Simulation summary

## SnPtS₂Se₂ (P-3m1), biaxial ε_∥ = -1%, (0001) plane
r2SCAN+rVV10 results
mean atomic volume: 22.5 Å³ per atom

## YSc2InN4 (Pmmm)
DFT (PBEsol) results
ΔE_f: -1.42 eV/atom